Cs₇Sc₄VS₁₂ (space group P3m1), start: r²SCAN; derived from DFT (r²SCAN); band gap of the r2SCAN run from which G0W0 starts: 1.74 eV
thorium nitride iodide (space group Pnma); G0W0 with the Bethe-Salpeter equation (from r²SCAN) (remark: estimated for the indirect exciton, with the direct one at 4.25 eV); calculated optical gap by G0W0 and the Bethe-Salpeter equation: 3.93 eV
AgNbO4 (space group P21/m); r2SCAN meta-GGA; net moment: 0.0 μB/atom
Co₁₂Ni (space group R-3), double counting: fixed, bands: pbesol, kelvin: 600; PBEsol+DMFT at 600 K with a fixed double counting, paramagnetic; paramagnet's gap by DMFT: 0.0 eV; mass enhancement by DMFT: 2.22; electronic heat capacity coefficient γ by DMFT, per formula unit: 176.7 mJ/(mol K²); paramagnet's largest lasting local moment along one axis by DMFT: 0.77 μB; largest instantaneous local moment along one axis by DMFT: 1.62 μB
YMoO₃ (space group Pnma); HSE06 hybrid DFT; calculated band gap: 2.7 eV
K₃TlSc₂S₆ (space group C2/m); GW (G0W0 from r²SCAN); calculated band gap: 2.5 eV
chromia (space group P321); r²SCAN+U; energy of formation: -2.3 eV/atom; vs experimental value: Cr2O3 (R-3c): formation enthalpy -1139.7 kJ/mol (298 K)
MgSb₂SiTe₆ (space group P-3); r²SCAN+rVV10; density: 5.63 g/cm³; energy above competing phases: 43 meV/atom; cohesive energy: 2.99 eV/atom; states at Fermi level: 0.51 per eV per atom
PtCrTe2 (space group C2/m); r2SCAN meta-GGA; shear modulus: 23 GPa; Young's modulus: 60 GPa
zinc titanium nitride (space group I-42d); r2SCAN meta-GGA; bulk modulus: 172 GPa
Cs₄AgSb₂Cl₁₂ (space group P4/mmm), (101) surface; r2SCAN meta-GGA; surface energy: 0.1 J/m2
FeRh₃Al₄ (space group Im-3m), double counting: fixed, bands: r2scan, kelvin: 600; r²SCAN+DMFT at 600 K with a fixed double counting; magnetic ions' share of the states at the poorer edge of the gap by DMFT, taken as 0 if there is no gap or a wide band sets it: 0.00 %
FeMo₂O₄ (space group I4₁/amd); r²SCAN+U; energy of formation: -1.8 eV/atom
defect chalcopyrite HgGa2Se4 (space group I-4), (101) surface; r²SCAN+rVV10; surface energy: 0.5 J/m2
W₂Te₃ (space group P2₁/m); r²SCAN+rVV10; calculated band gap: 0.0 eV
Ag₂MgO₂ (space group I-42d); r2SCAN meta-GGA; energy of formation: -1.1 eV/atom
ThZr₃Ni₂ (space group Fmm2); r2SCAN meta-GGA; density: 8.85 g/cm³; energy above competing phases: 29 meV/atom; cohesive energy: 5.66 eV/atom; states at Fermi level: 0.95 per eV per atom
ScGaSiO₅ (space group Pnnm); r2SCAN meta-GGA; density: 3.70 g/cm³; energy above competing phases: 63 meV/atom; cohesive energy: 6.17 eV/atom
zinc arsenate (space group Cmce); r²SCAN+rVV10; density: 5.62 g/cm³; cohesive energy: 4.18 eV/atom; vs experimental value: Zn3(AsO4)2 (phase not stated): density 4.913 g/cm³ (288 K)
CaBi₂SiO₆ (space group Cc); r2SCAN meta-GGA; energy of formation: -2.3 eV/atom
Tl₃HgNi₄O₁₄ (space group R-3m); r2SCAN meta-GGA; net moment: 0.0 μB/atom
ScNb₃O₆ (space group P-62m); HSE06 hybrid DFT; calculated band gap: 1.5 eV
NiZr₂O₅ (space group P2₁/c); r²SCAN+U; volume: 12 Å³/atom
tin(IV) pyrophosphate (space group R-3); HSE06 hybrid DFT; calculated least direct gap: 6.64 eV